ScNi2In (Fm-3m) by r²SCAN -> compression modulus 133 GPa
La5OsS3Cl (R3m) by r²SCAN -> compression modulus 55 GPa
YMgAg2 (Fm-3m), no spin by r²SCAN -> compression modulus 71 GPa
KNaV2O6 (C2/c) by r²SCAN -> compression modulus 39 GPa
YNbO4 (P2/c) by r²SCAN -> compression modulus 162 GPa
RuBe3 (Fm-3m) by r²SCAN -> compression modulus 179 GPa
GdCu2In (Fm-3m) by r²SCAN -> compression modulus 92 GPa
TlMn3O6 (Cm) by r²SCAN+rVV10 -> compression modulus 70 GPa
CsNaThF6 (P-3) by r²SCAN -> compression modulus 41 GPa
NaYMgF6 (P3) by r²SCAN -> compression modulus 89 GPa
GdPtBi (F-43m) by r²SCAN -> compression modulus 95 GPa
Nb6SnSb (Pm-3) by GGA-PBE -> compression modulus 167 GPa
Tl2HgO2 (P2_1/c) by r²SCAN+rVV10 -> compression modulus 28 GPa
TaReB (Pmma) by GGA-PBE -> compression modulus 313 GPa
ZrPd2 (I4/mmm) by r²SCAN -> compression modulus 161 GPa
CsCuUTe3 (Cmcm) by r²SCAN+rVV10 -> compression modulus 26 GPa